formula, symmetry, measured, theory, result
LaI₂, P3̄m1, -, r2SCAN+D4, volumetric mass density 5.32 g/cm^3; density of states at the Fermi level 0.727 per eV per atom
GdHf₇O₁₅F, P1, -, r2SCAN, volumetric mass density 9.65 g/cm^3; energy relative to the most stable decomposition products 41 meV atom⁻¹; cohesive energy of the solid 7.63 eV/atom
KB2C4N, P1, -, r2SCAN+rVV10, volumetric mass density 1.99 g/cm^3; cohesive energy of the solid 6.59 eV/atom
4H-SiC, -, "density = 3.2 g/cm³ (4-layer polytype, ceramic, sintered, mixed 4H/6H, powder with 1.69 wt% O); SiC (phase not stated): cohesive energy = 1230 kJ/mol (298 K, enthalpy of atomization at 25 C)", r2SCAN, volumetric mass density 3.23 g/cm^3; energy relative to the most stable decomposition products -294 meV atom⁻¹; cohesive energy of the solid 6.44 eV/atom
MnCoNiGa, P4₂/mmc, -, r2SCAN, volumetric mass density 8.52 g/cm^3; energy relative to the most stable decomposition products 14 meV atom⁻¹; cohesive energy of the solid 4.22 eV/atom; density of states at the Fermi level 0.28 per eV per atom
Co3Rh12Ga, Im-3m, -, r2SCAN, volumetric mass density 11.50 g/cm^3; energy relative to the most stable decomposition products 41 meV atom⁻¹; cohesive energy of the solid 5.21 eV/atom; density of states at the Fermi level 0.92 per eV per atom
Y₅Rh₄Ge₁₀, P4/mbm, -, r2SCAN, volumetric mass density 7.26 g/cm^3; energy relative to the most stable decomposition products 1 meV atom⁻¹; cohesive energy of the solid 5.13 eV/atom; density of states at the Fermi level 0.35 per eV per atom
Ca₃Zn₃Al₁₀Te₂₀, P1, -, r2SCAN, volumetric mass density 4.58 g/cm^3; cohesive energy of the solid 3.29 eV/atom
HgZnGa₃As₃Se₂, Pmn2₁, -, r2SCAN+rVV10, volumetric mass density 6.04 g/cm^3; energy relative to the most stable decomposition products 18 meV atom⁻¹; cohesive energy of the solid 3.09 eV/atom
Ca₆AlSi₂, Pnma, -, r2SCAN, volumetric mass density 2.10 g/cm^3; energy relative to the most stable decomposition products 36 meV atom⁻¹; cohesive energy of the solid 3.22 eV/atom
MoO₃, Pc, MoO3 (Pnma): density = 4.7 g/cm³ (given as relative density), r2SCAN+U, volumetric mass density 4.10 g/cm^3
Sb₂O₃, P2₁/m, "Sb2O3 (phase not stated): cohesive energy = 4.14 eV per atom (heats of formation); Sb2O3 (valentinite, Pccn): density = 5.76 g/cm³", r2SCAN, volumetric mass density 5.19 g/cm^3; cohesive energy of the solid 4.10 eV/atom
PdV₂O₆, P1̄, -, r2SCAN+U+rVV10, volumetric mass density 4.06 g/cm^3; energy relative to the most stable decomposition products 88 meV atom⁻¹
BaBe3O4, P-62c, -, r2SCAN, volumetric mass density 4.39 g/cm^3; energy relative to the most stable decomposition products 9 meV atom⁻¹; cohesive energy of the solid 6.04 eV/atom
Tl₃CrSe₃, P2₁/m, -, r2SCAN+rVV10, volumetric mass density 8.07 g/cm^3; energy relative to the most stable decomposition products 18 meV atom⁻¹; cohesive energy of the solid 3.28 eV/atom
Rb₂LiFeF₆, Fm3̄m, -, r2SCAN+U, volumetric mass density 4.19 g/cm^3; energy relative to the most stable decomposition products -7 meV atom⁻¹